Calculated properties

Si0.5Ge0.5(100)-(2×1), with one H on each dimer atom, reaction Si-H* + InMe3 → Si-InMe2* + CH4 (ligand exchange on a hydrogen-ended surface), 1.22 nm² cell by r2SCAN+rVV10 (remark: one random arrangement of the alloy) => In–Si distance for the bond formed in the reaction, in the product 2.61 Å